Calculated properties

rev-vdW-DF2 run on *CH3CH2CH3 → *CH3CH2CH2 + *H over Rh(111) finished: r(C···H) of the scissile bond in the transition structure = 1.58 Å, absolute value of the transition-state imaginary frequency, frozen slab = 903 cm⁻¹, total net Bader charge of the adsorbed species in the TS geometry = 0.01 e, zero-point vibrational energy correction to the forward reaction barrier = -0.14 eV
BEEF-vdW on rescaled rev-vdW-DF2 geometries run on Ga_Ir defect 0.8 Å beneath the Si-terminated (011) surface of IrSi, indexed with b < a < c, Ga off-site after relaxation (remark: the same calculation in rev-vdW-DF2 missed its lab check on pure metals; reference state: a whole plane shifted sideways, so it may depend on the slab's size) finished: impurity segregation energy, E(this site) − E(same site type 3.5 Å deep) = -0.60 eV
RPBE//r2SCAN+rVV10 run on diamond(111), with one H on each top C atom, etch step (*C)3CH + H2O(g) → (*C)3C(OH) + H2(g) (H2O replacing H), periodic surface cell, 0.88 nm² in area (remark: not checked against measurements) finished: reactant adsorption energy before reaction (negative means binding) = 0.04 eV, energy of the separated products relative to the separated reactants = 1.17 eV, E(adsorbed products) − E(separated reactants) = 1.18 eV, desorption energy of the product molecule = -0.01 eV
binary-encounter-Bethe (BEB) theory on Hartree-Fock orbitals with an ωB97M-V threshold run on gaseous PH2(NHtBu), name: (tert-butylamino)phosphine (remark: not checked against measurements) finished: total ionisation cross section σ_ion for 10 eV electrons = 0.247 Å², total ionisation cross section σ_ion for 12 eV electrons = 0.906 Å², total ionisation cross section σ_ion for 15 eV electrons = 2.31 Å², total ionisation cross section σ_ion for 20 eV electrons = 5.98 Å², total ionisation cross section σ_ion for 30 eV electrons = 11.5 Å², total ionisation cross section σ_ion for 50 eV electrons = 16.0 Å²
HSE06 on r2SCAN geometries run on SiC in No. 216, coherent twin interface on the (111) plane, rotational twin, 2% biaxial compressive strain in-plane (remark: not checked against measurements) finished: planar fault energy = -16.8 mJ/m²
HSE06 on r2SCAN+rVV10 geometries run on a free-standing (110) film of 7 cation layers cut from cubic (Fm-3m) HfO2, bare, held to its symmetry (remark: this method missed its lab check; keeps its phase only while its symmetry is held; the k-mesh can miss a band edge) finished: ionisation energy I from bulk E_v (mean of top and bottom faces) = 6.22 eV
rev-vdW-DF2 run on (2×1)-reconstructed Si(100) surface with each dimer capped by one NH2 and one H and all NH2 on the same side of the row, band of the antisymmetric Mo-O stretch of O bonded to Mo (one mode per cell) at the reacting site after the step N-H* + MoO2Cl2 → N-MoO2Cl* + HCl, computational cell 1.2 nm² in area (remark: the product may have lower forms) finished: harmonic frequency = 929 cm⁻¹
PBE0-D3(BJ)//ωB97X-D3(BJ) run on the gas-phase dissociative electron attachment e⁻ + ZnCl(dmp) → ZnCl + dmp⁻, dmp: 3-dimethylaminopropyl (remark: not checked against measurements) finished: thermochemical threshold at 0 K = 3.56 eV